First-principles data

Calculations on LuScW2N6 (C2/c) with r²SCAN+rVV10 yield a formation energy of -1.20 eV/atom.

With HSE, we obtain for InSiS (R-3m, #166) a formation energy of -0.40 eV/atom.

With HSE06+D3, we obtain for ZnGa2Se4 (C2/m, #12) a formation energy of -0.69 eV/atom.

With r²SCAN+D4, we obtain for CuC4N3 (P1, #1) a formation energy of 0.46 eV/atom.

Calculations on La2MgNi2 (P4/mbm, #127) with r²SCAN yield a formation energy of -0.25 eV/atom.

Calculations on Nd14Ti15O39S12 (C2) with r²SCAN yield a formation energy of -3.21 eV/atom.

With r²SCAN+rVV10, we obtain for Li3Au2I5 (C2221, #20) a formation energy of -0.80 eV/atom.

Calculations on Hg2SiF6 (R3m, #160) with r²SCAN yield a formation energy of -2.45 eV/atom.